Computed values

ScMn<sub>5</sub> (#191), on the lattice of ScCo5 by GGA-PBEsol => mean distance to the nearest neighbour 2.415 Å, mean distance from the Mn site to its first shell of neighbours 2.367 Å
Nb<sub>4</sub>CrCuB<sub>4</sub> (#83) by GGA-PBEsol => elastic constant C33 453.3 GPa, elastic constant C44 226.1 GPa, Poisson's ratio (Hill average) 0.226, longitudinal speed of sound in a polycrystal 8.001 km/s, transverse speed of sound in a polycrystal 4.760 km/s, elastic Debye temperature 700.5 K
ordered PtIn<sub>0.2</sub>Al<sub>0.8</sub> (#123) by r²SCAN => density 13.16 g/cm³, mean distance to the nearest neighbour 2.645 Å, lattice constant a 3.146 Å, lattice constant c 15.28 Å, mean distance from the Pt site to its first shell of neighbours 2.781 Å
AuAl<sub>8</sub> (#139) by GGA-PBEsol => density of states within about 0.2 eV of the Fermi level 0.335 states/eV per atom
WMo<sub>2</sub> (#2), at 10 GPa by EAM (force field) => volume 15.3 Å³ per atom
CsLiZnTe2 (I-4m2) by PET-OMAD-S (machine-learned potential) => lowest optical phonon at the zone centre (negative if imaginary) 54.42 cm⁻¹
Co<sub>3</sub>Pd (#187) by BEEF-vdW => magnetic moment 1.39 μB per atom
IrF<sub>4</sub> (#43), +1% biaxial strain in the (100) plane by DFT-LDA => density of states within about 0.2 eV of the Fermi level 0.748 states/eV per atom, spin polarisation near the Fermi level -82.87 %, largest spin moment on one atom 0.632 μB